Calculations on Sn<sub>5</sub>SiGe<sub>6</sub> in P31m with PET-OMAD-S (machine-learned potential) yield a longitudinal sound speed in the polycrystalline material of 4.021 km s⁻¹, a v<sub>t</sub> (polycrystal) of 2.203 km s⁻¹ and a Debye temperature from elastic constants of 243.4 K.
Calculations on the neutral point defect C<sub>i</sub> in VSnTe<sub>4</sub> in P2/m (24-site supercell) with rVV10 yield a maximum host-atom displacement of 0.693 Å.
Calculations on a (100) slab of CaMn<sub>5</sub>S<sub>6</sub> in C2/m (film 5.5 angstroms in thickness) with SevenNet-l3i5 (machine-learned potential) (remark: not the ground state) yield a γ<sub>surf</sub> of 0.6 J m⁻².
Calculations on LaLuO<sub>3</sub> in P2<sub>1</sub>/m with GGA-PBEsol (remark: doubtful) yield a hole conductivity effective mass (directional harmonic mean) of 4.866 m0.
With GGA-PBEsol, we obtain for NbTi3Si4 in Pmmm (under +1% of biaxial strain in the (001) plane (on the ordered crystal's own axes)) a density of states N(E) averaged over approximately E<sub>F</sub> ± 0.4 eV of 0.610 states/eV per atom.
Calculations on Pb<sub>5</sub>SeTe<sub>4</sub> in Fmmm with GGA-PBE yield an a of 6.443 Å, a b-axis length of 6.533 Å and a c-axis lattice parameter of 32.65 Å.
With r2SCAN+D3(BJ), we obtain for an isolated sheet of 24H-CdI<sub>2</sub> (3 layers thick) an average nearest-neighbour interatomic distance of 3.002 Å, a separation of the outermost nuclei along the surface normal of 17.35 Å and an average interlayer spacing of 6.950 Å.
With GGA-PBEsol, we obtain for a (010) slab of CdZn<sub>3</sub>O<sub>4</sub> in Cm (film 6.6 angstroms in thickness) a γ<sub>surf</sub> of 0.9 J m⁻².